First-principles data

Formula & System & Theory & Remark & Result \\
\hline
clean RuAl(110) & Ge atom (in GeH2; bonded to 2 H, and to 2 Ru of the surface) of reacted GeH4 (split into GeH2 (on Ru) and 2 × H (on Ru)), adsorbate coverage of 1.00 per nm² & r2SCAN ΔSCF on r2SCAN+rVV10 geometries & not checked against measurements; a 3p hole stands in for the 3d one; other products may be lower & Ge 3d5/2 BE shift from Ge with 4 bonded H neighbors in GeH$_4$ vapor (WF of the adsorbate-free surface added) -3.63 eV; Ge 3d5/2 BE shift due to initial-state effects, relative to Ge with bonds to 4 H in GeH$_4$ vapor, with the adsorbate-free surface's WF added 0.00 eV; core-hole screening part of ΔE$_B$(Ge 3d5/2) relative to Ge coordinated by 4 H in GeH$_4$(g), with the adsorbate-free work function Φ added -3.63 eV \\
hydroxylated α-Al$_2$O$_3$(0001) surface with 15.3 bridging OH groups per nm² & Ge atom (bonded to 4 F, and to O of the surface) of intact adsorbed GeF4, adsorbate coverage of 0.73 per nm² & r2SCAN ΔSCF on r2SCAN+rVV10 geometries & not checked against measurements; a 3p hole stands in for the 3d one; less sure, as electrons probably drifted into a level that the hole pulls down & XPS chemical shift of Ge 3d5/2 vs. Ge bonded to 4 F in GeF$_4$(g) -3.74 eV; electronic relaxation part of the germanium 3d5/2 XPS shift, referenced to Ge attached to 4 F in GeF$_4$ vapour -1.59 eV \\